First-principles data

HSE06 hybrid DFT gives a neutral aluminum monovacancy in BiAl₂SbO₈ in Cmmm, #65 (24-atom supercell, referenced to the pure elements) (remark: doubtful: it includes the strain energy of another functional's geometry) a formation energy of 14.5 eV.

MACE-MPA-0 (machine-learned potential) predicts that a neutral palladium monovacancy in PdTe₄ in P1̄, #2 (supercell size: 30 atoms, chemical potential limit: Pd-rich) (remark: doubtful: it includes the strain energy of another functional's geometry) has a formation energy of 1.6 eV.

MACE-MPA-0 (machine-learned potential) gives a neutral Ni-on-Co antisite in CoNi3 in P-6m2 (36-atom cell, Ni-rich) a formation energy of 0.0 eV.

DFT-LDA gives a neutral sulfur monovacancy (next to 2 Re) in SnRe₃S₄Te₄ in R3m, #160 (24-atom supercell, referenced to the pure elements) (remark: doubtful: it includes the strain energy of another functional's geometry) a formation energy of 2.9 eV.

HSE06 hybrid DFT predicts that a neutral vanadium-on-indium antisite in VInMg₂O₆ in R3, #146 (40-atom supercell, referenced to the pure elements) (remark: doubtful: it includes the strain energy of another functional's geometry) has a formation energy of -2.8 eV.

DFT (PBEsol) gives a neutral Ca vacancy in CaCu2SiS4 in I-42m (32-atom cell, from the pure elements) (remark: doubtful) a formation energy of 4.7 eV.

r2SCAN+rVV10 gives a neutral C interstitial in Zr2FeSi2 in C2/m (30-atom cell, from the pure elements) a formation energy of 0.8 eV.

DFT-LDA predicts that a neutral Ge-on-Se antisite (site 3 of 5) in SnGe5SSe5 in Pm (24-atom cell, from the pure elements) (remark: doubtful: it includes the strain energy of another functional's geometry) has a formation energy of 1.7 eV.

r2SCAN meta-GGA gives a neutral zinc-on-cadmium antisite in ZnCd₆MgSe₈ in I4̄m2, #119 (32-atom supercell, referenced to the pure elements) a formation energy of 0.0 eV.

DFT-LDA predicts that a neutral tellurium-on-titanium antisite in TiZrAs₂Te₂ in Imm2, #44 (30-atom supercell, referenced to the pure elements) (remark: doubtful: it includes the strain energy of another functional's geometry) has a formation energy of 4.1 eV.

HSE06 hybrid DFT gives a neutral bismuth-on-cadmium antisite (site 2 of 2) in BiCdSb in P1, #1 (36-atom supercell, referenced to the pure elements) (remark: doubtful: it includes the strain energy of another functional's geometry) a formation energy of 0.2 eV.

DFT-LDA gives a neutral indium monovacancy (9-fold site) in In₅Ir in I4/mcm, #140 (supercell size: 24 atoms, chemical potential limit: Ir-rich) (remark: doubtful: it includes the strain energy of another functional's geometry) a formation energy of 0.6 eV.